Calculated properties

Calculations on Al₈Be₂O₁₆Si (space group R3m, #160) with HSE yield a calculated direct band gap of 7.17 eV. With HSE, we obtain for Li2PbMg3O6 (space group C2/m) a calculated direct band gap of 3.75 eV.